According to transition-state theory on rev-vdW-DF2//r2SCAN+rVV10, the reaction [C6H7N]* + HfCl4 → [C6H7N]·HfCl4 at a full inhibitor layer of aniline (bound by aniline → aniline*; 3.3 per nm²), less one molecule per cell, on amorphous HfO2 with 6.7 F per nm² (1.19 nm² cell, gas at 10 Pa) (remark: not checked against measurements; one patch of a glass that a learned potential made; the slab has a lower form; with estimated vibrations) has a log10 of the net rate per site in s⁻¹, ignoring competing reactions (150 °C) of -1.1, a log10 of the net rate per site in s⁻¹, ignoring competing reactions (250 °C) of -0.9 and a log10 of the net rate per site in s⁻¹, ignoring competing reactions (350 °C) of -0.9.

According to transition-state theory on r2SCAN+rVV10, the reaction [C4H9S]* + WF6 → F* + [C4H9S]WF5 at a full inhibitor layer of butanethiol (bound by BuSH → C4H9S* + ½ H2; 5.6 per nm²), less one molecule per cell, on bare TiN(100) (1.78 nm² cell, gas at 10 Pa) (remark: not checked against measurements; from a constrained structure, not a true saddle; other bonds change too; the reference layer relaxed to a lower form; the top may be a constrained point on the way into the layer; with estimated vibrations) has a log10 of the net rate per site in s⁻¹, ignoring competing reactions (250 °C) of -1.9, a log10 of the net rate per site in s⁻¹, ignoring competing reactions (400 °C) of -1.7 and a log10 of the net rate per site in s⁻¹, ignoring competing reactions (550 °C) of -1.5.

At the transition-state theory on r2SCAN+rVV10 level, the reaction [C6H5N]H* + AlH3(NMe3) → [C6H5N]AlH2(NMe3)* + H2 (AlH3(NMe3) = trihydrido(trimethylamine)aluminium) at a full inhibitor layer of aniline (bound by aniline → C6H6N* + ½ H2; 5.4 per nm²) on Cu(111) (clean surface) (1.48 nm² supercell, gas pressure 10 Pa) (remark: not checked against measurements; from a constrained structure, not a true saddle; the final products' energy is unknown; with estimated vibrations) shows a log10 of the net rate per site in s⁻¹, ignoring competing reactions (150 °C) of -48.7, a log10 of the net rate per site in s⁻¹, ignoring competing reactions (250 °C) of -39.4 and a log10 of the net rate per site in s⁻¹, ignoring competing reactions (350 °C) of -33.1.

At the transition-state theory on r2SCAN+rVV10 level, the reaction [C4H7O]* + Ru(tmm)(CO)3 → [C4H7O]Ru(tmm)(CO)2* + CO (Ru(tmm)(CO)3 = tricarbonyl(trimethylenemethane)ruthenium) at a full inhibitor layer of butanal (bound by butanal → C4H7O* + ½ H2; 6.1 per nm²) on Co(0001) (clean surface) (1.47 nm² supercell, gas pressure 10 Pa) (remark: not checked against measurements; from a constrained structure, not a true saddle; the final products' energy is unknown; with estimated vibrations) shows a log10 of the net rate per site in s⁻¹, ignoring competing reactions (150 °C) of -75.1, a log10 of the net rate per site in s⁻¹, ignoring competing reactions (250 °C) of -61.0 and a log10 of the net rate per site in s⁻¹, ignoring competing reactions (350 °C) of -51.4.

According to transition-state theory on optB88-vdW//r2SCAN+rVV10, the reaction MoOF4 → MoF4* + O* at a full inhibitor layer of butanethiol (bound by BuSH → C4H9S* + ½ H2; 6.1 per nm²), less one molecule per cell, on W(110) (clean surface) (1.48 nm² supercell, gas pressure 10 Pa) (remark: not checked against measurements; from a constrained structure, not a true saddle; the adsorbed precursor is ionized, so this holds only at about one per cell; the rate leaves out the wait in a deeper state, so may be far too fast; the reference layer relaxed to a lower form; the top may be a constrained point on the way into the layer; with estimated vibrations) has a log10 of the net rate per site in s⁻¹, ignoring competing reactions (250 °C) of 4.2, a log10 of the net rate per site in s⁻¹, ignoring competing reactions (400 °C) of 4.2 and a log10 of the net rate per site in s⁻¹, ignoring competing reactions (550 °C) of 4.1.

According to transition-state theory on optB88-vdW//r2SCAN+rVV10, the reaction Ru(tmm)(CO)3 → C7H5O3Ru* + H* (by C-H scission; Ru(tmm)(CO)3 = tricarbonyl(trimethylenemethane)ruthenium) at a full inhibitor layer of butanoic acid (bound by nPrCOOH → C4H7O2* + ½ H2; 6.3 per nm²) on bare Ru(0001) (1.57 nm² cell, gas at 10 Pa) (remark: not checked against measurements; from a constrained structure, not a true saddle; the final products' energy is unknown; the inhibitors move aside, over an unknown barrier; with estimated vibrations) has a log10 of the net rate per site in s⁻¹, ignoring competing reactions (150 °C) of -84.4, a log10 of the net rate per site in s⁻¹, ignoring competing reactions (250 °C) of -68.5 and a log10 of the net rate per site in s⁻¹, ignoring competing reactions (350 °C) of -57.7.

According to transition-state theory on optB88-vdW//r2SCAN+rVV10, the reaction HfCp2Me2 → HfC6H8* + C5H5* + CH3* (in which further bonds part too; HfCp2Me2 = bis(cyclopentadienyl)dimethylhafnium) on bare Mo(110) (1.12 nm² cell, gas at 10 Pa) (remark: r2SCAN+rVV10 missed its lab check on sticking probabilities; a higher saddle may lie on the way; other bonds change too; the adsorbed molecule has a nearly broken bond; the saddle covers only part of the step; with estimated vibrations) has a log10 of the net rate per site in s⁻¹, ignoring competing reactions (150 °C) of 4.1, a log10 of the net rate per site in s⁻¹, ignoring competing reactions (250 °C) of 4.1, a log10 of the net rate per site in s⁻¹, ignoring competing reactions (350 °C) of 4.1 and a log10 of the net rate per site in s⁻¹, ignoring competing reactions (450 °C) of 4.0.

According to transition-state theory on r2SCAN+rVV10, the reaction Ru(cymene)(chd·H)* + H2 → Ru(chd·H)(H2)* + cymene (with the co-reactant's H-H bond parted) on amorphous Si3N4 with 4.3 NH2 and 4.3 NH per nm², carrying the product of N-H* + Ru(cymene)(chd) → N-Ru(cymene)(chd·H)* (1.16 nm² supercell, gas pressure 10 Pa) (remark: not checked against measurements; a lower path may exist; crowded by its periodic images; its edge-sharing tetrahedra may be unusually reactive; one patch of a glass that a learned potential made; the reference surface relaxed to a lower form; the saddle covers only part of the step; the slab has a lower form; the surface rearranged as it relaxed; with estimated vibrations) has a log10 of the net rate per site in s⁻¹, ignoring competing reactions (150 °C) of -6.1, a log10 of the net rate per site in s⁻¹, ignoring competing reactions (250 °C) of -4.4, a log10 of the net rate per site in s⁻¹, ignoring competing reactions (350 °C) of -3.3 and a log10 of the net rate per site in s⁻¹, ignoring competing reactions (450 °C) of -2.5.

According to transition-state theory on HSE06-D3(BJ)//r2SCAN+rVV10, the reaction HfCp(NMe2)3 → Hf(C5H5)(NMe2)2* + NMe2* (opening one of the surface's Si-O bonds; HfCp(NMe2)3 = (cyclopentadienyl)tris(dimethylamido)hafnium) on α-cristobalite SiO2(101) with a surface Si-H density of 4.9 nm⁻² (1.63 nm² supercell, gas pressure 10 Pa) (remark: r2SCAN+rVV10 missed its lab check on sticking probabilities; a lower path may exist; with estimated vibrations) has a log10 of the net rate per site in s⁻¹, ignoring competing reactions (150 °C) of -31.3, a log10 of the net rate per site in s⁻¹, ignoring competing reactions (250 °C) of -26.2, a log10 of the net rate per site in s⁻¹, ignoring competing reactions (350 °C) of -22.7 and a log10 of the net rate per site in s⁻¹, ignoring competing reactions (450 °C) of -20.2.

At the transition-state theory on r2SCAN+rVV10 level, the reaction Ru(EtCp)2 → Ru(EtCp)* + EtCp* (Ru(EtCp)2 = bis(ethylcyclopentadienyl)ruthenium) at a full inhibitor layer of aniline (bound by aniline → C6H6N* + H*; 2.7 per nm²), less one molecule per cell, on Al2O3 (amorphous, bare surface) (1.11 nm² supercell, gas pressure 10 Pa) (remark: not checked against measurements; an unconfirmed saddle; crowded by its periodic images; one patch of a glass that a learned potential made; the product can fall back, so it assumes a further step that takes 1 s; with estimated vibrations) shows a log10 of the net rate per site in s⁻¹, ignoring competing reactions (150 °C) of -44.3, a log10 of the net rate per site in s⁻¹, ignoring competing reactions (250 °C) of -38.2 and a log10 of the net rate per site in s⁻¹, ignoring competing reactions (350 °C) of -34.3.